{"formula": "SnPbGe₂", "sg": "P-4m2, #115", "case": "under biaxial strain of -1.5% in the (110) plane, other dimensions fixed", "xc": "PBEsol", "remark": "doubtful", "density of states within about 0.2 eV of the Fermi level [states/eV per atom]": 0.093}